wurtzite-stannite MnCu2SiS4 was studied in HSE06, where its cell volume per atom equals 18.9 Å³ per atom.
ordered Ba0.2Ca0.8O [No. 12] was studied in vdW-DF-cx, where its cell volume per atom equals 15.2 Å³ per atom.
Within GFN1-xTB (tight binding), InGaN2 [P3m1] (-2% uniaxial strain along [0001]) is found to have a lowest optical-branch frequency at the BZ center (negative for an imaginary mode) of 76.93 cm^-1.
Ba3In2As2P2 [C2] was studied in r²SCAN, where its average high-frequency dielectric constant equals 8.858 and its n_avg (long-wavelength limit, mean over directions) equals 2.976.